DFT results

We ran HSE06 on Hf3VN [Pm-3m] (on the lattice of Hf3TiN) and found that its net spin moment is 0.4 μ_B/atom.